First-principles data

Crystal	Theory	Vacuum level difference across the freestanding monolayer [eV]
β-AuSe	optB86b-vdW	0.00